First-principles data

Formula  Symmetry  Theory  Result
ZnMn2O4  Imma  DFT-PBE  magnetization M 0.29 μB per atom
CsNaHfCl$_{6}$  No. 216  r2SCAN+rVV10  mean energy of the filled cesium p states -5.80 eV; Cl p-band minimum minus Cs p-band maximum 2.68 eV
ZrNi2Be3  P6/mmm  DFT (r2SCAN)  calculated density 5.83 g/cc; E$_{coh}$ 4.85 eV/atom; N(E$_{F}$) 0.55 per eV per atom
Cu$_{5}$Fe$_{3}$Se$_{6}$Cl$_{2}$  No. 217  DFT (r2SCAN)  average volume per atom 20.7 Å³ per atom
Na2PbCdS4  I-4  DFT (r2SCAN)  calculated density 3.71 g/cc; E$_{compound}$ − E$_{competing}$ phases 76 meV/atom; E$_{coh}$ 3.03 eV/atom
Ba2SiS4  Pnma  r2SCAN+rVV10  formation energy from the elements -1.92 eV/atom
KAlSeS  Pna21  DFT-PBE  formation energy from the elements -1.18 eV/atom
Cu$_{2}$SiS$_{3}$  No. 44  hybrid DFT (HSE06)  average volume per atom 17.8 Å³ per atom